| Compound | Symmetry | Case | Theory | Remark | Result |
|---|---|---|---|---|---|
| rock-salt zirconium monosulfide | Fm3̄m | - | MACE-MPA-0 (machine-learned potential) | - | bulk modulus B_0 137 GPa |
| hexagonal KLuTe₂ | P6₃/mmc | - | r2SCAN | - | bulk modulus B_0 31 GPa |
| monoclinic AuI₃Zn | C2/m | - | r2SCAN+rVV10 | doubtful: the cell's symmetry or starting geometry may have kept it from a lower structure | threshold energy for strong absorption (10 per micrometer) 2.104 eV; 589 nm reflectivity 23.27 %; real part of the complex refractive index at 589 nm 2.773; optical constant k at λ = 589 nm 0.469; real part of the complex refractive index at 193 nm 2.108; optical constant k at λ = 193 nm 1.481 |
| Nb3SnS5Se3 | P3m1 | at 2 GPa | GFN1-xTB (tight binding) | - | average volume per atom 17 A^3/atom |
| monoclinic Co₃Cu₂Pt₂ | C2/m | - | MACE-MPA-0 (machine-learned potential) | - | polycrystalline shear modulus in the Voigt-Reuss-Hill approximation 63.29 GPa; E_Hill 170.0 GPa; Poisson's ratio (Hill) 0.343; longitudinal sound speed in the polycrystalline material 4.543 km s⁻¹; S-wave velocity of the polycrystalline material 2.221 km s⁻¹; Debye temperature Θ_D from the average sound velocity 317.2 K |
| rhombohedral AsBiMg₂O₆ | R3 | with the lattice vectors of Mg₂ScBiO₆ | MS0 | - | hole effective mass (harmonic mean over directions) 2.374 m_e |
| monoclinic AsC₄Nb₆P₃Ti₂ | Cm | - | PBEsol | - | density of states N(E) averaged over approximately E_F ± 0.4 eV 0.295 states/eV per atom |
| BaTa4C6 | P4/mmm | - | WC | - | ΔH_f 0.5 eV per atom |
| monoclinic BeHgPbSe₄ | C2 | - | r2SCAN | - | average volume per atom 27 A^3/atom |
| orthorhombic P₄SY₅ | Immm | - | r2SCAN | - | lowest optical phonon frequency at Γ (imaginary shown as negative) 96.59 cm^-1 |
| tetragonal Au₂Cd₂ScY | P4/mmm | under biaxial strain of -1.5% in the (110) plane | SevenNet-0 (machine-learned potential) | - | strain energy 4.053 meV per atom; mean biaxial stress (tension positive) -2.087 GPa |
| trigonal Ag₂AuInSn₄ | P3̄m1 | - | PBEsol | - | average volume per atom 24 A^3/atom |
| tetragonal GeLi₂Se₄Zn | I4̄2m | with the lattice vectors of Li₂ZnGeS₄ | r2SCAN | - | electron band mass 0.29 m_e |
| monoclinic As₄BeMgPbSi | C2 | - | rev-vdW-DF2 | doubtful: it includes the strain energy of another functional's geometry | ΔH_f -0.1 eV per atom |
| orthorhombic Na₂O₄Pt₃ | Immm | - | PBEsol | - | ΔH_f -0.8 eV per atom |
| tetragonal AuMg₂Pt₉ | P4/mmm | - | HSE06 | - | second-order elastic constant C33 284.1 GPa; second-order elastic constant C44 68.49 GPa; Poisson's ratio (Hill) 0.365; longitudinal sound speed in the polycrystalline material 4.077 km s⁻¹; S-wave velocity of the polycrystalline material 1.879 km s⁻¹; Debye temperature Θ_D from the average sound velocity 254.1 K |